Calculated properties

methylated amorphous SiO2 with 2.8 × 10¹⁴ Si-CH3/cm² and 1.4 × 10¹⁴ OH/cm² (SiOCH model), tris(dimethylamino)silane adsorbed, lateral cell area 1.45 nm², under 10 Pa of gas | transition-state theory on optB88-vdW//r2SCAN+rVV10 (remark: not checked against measurements; one patch of a glass that a learned potential made; the slab may have a lower form) | lg θ_eq for molecular adsorption at 250 °C, with no reactions considered: -5.0
NH2/NH-terminated amorphous Si3N4 (4.3 NH2/nm², 4.3 NH/nm²), MoO2Cl2 adsorbed on a full inhibitor layer of 1,2-ethanedithiol (bound by ethanedithiol + NH2* → C2H5S2* + NH3; 3.4 per nm²), lateral cell area 1.16 nm², under 10 Pa of gas | transition-state theory on r2SCAN+rVV10 (remark: not checked against measurements; one patch of a glass that a learned potential made; the reference layer relaxed to a lower form; the slab has a lower form; with estimated vibrations) | lg θ_eq for molecular adsorption at 400 °C, with no reactions considered: -8.9
bare Ru(0001) slab, tetrakis(ethylmethylamido)hafnium adsorbed on a full inhibitor layer of acetic acid (bound by AcOH → C2H3O2* + ½ H2; 7.6 per nm²), lateral cell area 1.57 nm², under 10 Pa of gas | transition-state theory on optB88-vdW//r2SCAN+rVV10 (remark: not checked against measurements; the inhibitors move aside, over an unknown barrier; with estimated vibrations) | lg θ_eq for molecular adsorption at 250 °C, with no reactions considered: -8.6
bare W(110) slab, (cyclopentadienyl)tris(dimethylamido)hafnium adsorbed on a full inhibitor layer of benzaldehyde (bound by benzaldehyde → C7H5O* + ½ H2; 2.0 per nm²), lateral cell area 1.48 nm², under 10 Pa of gas | transition-state theory on r2SCAN+rVV10 (remark: not checked against measurements; with estimated vibrations) | lg θ_eq for molecular adsorption at 250 °C, with no reactions considered: -6.5